Calculated properties

LAK on r²SCAN geometries predicts that an O atom (bonded to 1 In, 1 Ga and 2 Zn; 3.13 Å from the defect) at an O vacancy holding one H (charge +1; as H on metal; the missing O was bonded to 1 In and 2 Zn; nearest metals Zn at 1.8 Å, In at 2.2 Å, Zn at 2.3 Å, In at 2.8 Å and Ga at 3.1 Å) in a-InGaZnO4 (cooling rate 270 K/ps) (remark: such values missed their lab check; a learned potential made the glass; includes a lasting rearrangement of the glass) has a ¹⁷O NMR quadrupolar coupling parameter C_Q of 3.61 MHz.